Experiment gives unstrained CuGaS2 (chalcopyrite, I-42d) a band gap of 2.5 eV (298 K). According to PBE+D3, CuGaS2 (space group I-42d, #122) (in the unit cell of CuGaSe2) (remark: doubtful: so small a gap may close between the k-points) has a theoretical bandgap of 0.03 eV.
Experiment gives O2Sn (P42/mnm) a band gap of 3.64 eV. At the GW (G₀W₀@PBE) level, rutile O2Sn (space group P42/mnm, #136) shows a theoretical bandgap of 2.73 eV.